α-quartz SiO2 (P3221), Ge on Si's site next to interstitial O, in its lowest form at each charge | DFT-HSE06 (remark: the supercell may bias an open shell's anisotropy; it may have changed its form; not checked against measurements) | formation enthalpy change of the defect in charge state -1 with +2% equibiaxial strain in the (001) plane, Fermi energy at the valence-band edge: -319 meV